{"formula": "Fm-3m Ag (100)/P-3m1 Mg3Sb2 (10-11) interface", "xc": "r2SCAN+rVV10", "shortest interatomic distance across the interface [Å]": 2.56, "interface dipole (ID) [eV]": 1.00}
{"formula": "cubic Sc3AlO", "sg": "Pm-3m", "xc": "r2SCAN", "formation energy from the elements [eV/atom]": -1.56}
{"formula": "P-3m1 La2O3(0001) on P21/c LaVO4(010)", "xc": "r2SCAN+rVV10 with HSE06 band edges", "VBO (film − the substrate) [eV]": 1.12, "CBO (film − the substrate) [eV]": 1.28}
{"formula": "junction between In0.8125Ga0.1875As0.6875P0.3125 and Al0.75In0.25As (substrate: InP(001))", "xc": "HSE06+SOC", "CBO (second layer − the first layer) [eV]": 0.780, "VBO (first layer − the second layer) [eV]": 0.245, "theoretical band gap of the first layer [eV]": 0.728, "theoretical band gap of the second layer [eV]": 1.75}
{"formula": "Pm-3m SrMg(110) on Im-3m V(110)", "xc": "r2SCAN+rVV10", "work of separation per unit area [J/m²]": 2.21, "shortest interatomic distance across the interface [Å]": 2.94, "contact potential difference Φ(film) − Φ(substrate) [eV]": -2.08}
{"formula": "F-43m ZnS (110)/Fd-3m Si (110) interface", "xc": "r2SCAN+rVV10", "work of separation per unit area [J/m²]": 2.09, "shortest interatomic distance across the interface [Å]": 2.25, "interface dipole (ID) [eV]": -0.344}
{"formula": "F-43m InP (110) with a R-3m BaTiF6 (01-12) overlayer", "xc": "r2SCAN+rVV10 with HSE06 band edges", "VBO (film − the substrate) [eV]": -5.34, "CBO (film − the substrate) [eV]": -0.0867}
{"formula": "Pmc21 InGaN2 (010) [wurtzite (10-10)]/Pmc21 AlInN2 (010) [wurtzite (10-10)] interface", "xc": "r2SCAN+rVV10", "work of separation per unit area [J/m²]": 3.81, "shortest interatomic distance across the interface [Å]": 2.15, "interface dipole (ID) [eV]": 0.105}